Simulation summary

yttrium niobate (space group P21/c) was studied in DFT (PBEsol), where its computed bandgap equals 2.09 eV. Experimentally, YNbO4 (C2/c) has a band gap of 4.1 eV.
Within GW (G0W0@PBE), LiBaGaP2 (space group I-4m2) is found to have a computed minimum direct band gap of 0.987 eV.